Simulation summary

Calculations on a free-standing (001) slab of monoclinic (P21/c) Hf0.5Zr0.5O2 with 6 cation layers (layered Hf/Zr ordering, 3 adsorbed H2O per face, 27 Å² surface cell) with r²SCAN+rVV10 (remark: not checked against measurements; some molecules are loosely bound and turn easily; sensitive to the arrangement of H) yield a mean Bader charge of H2O bound to no cations (at the face with the lower vacuum level) of -0.01 e, a mean bond length of H2O bound to 1 cation (at the face with the lower vacuum level) of 2.36 Å and a mean Bader charge of H2O bound to 1 cation (at the face with the lower vacuum level) of 0.02 e.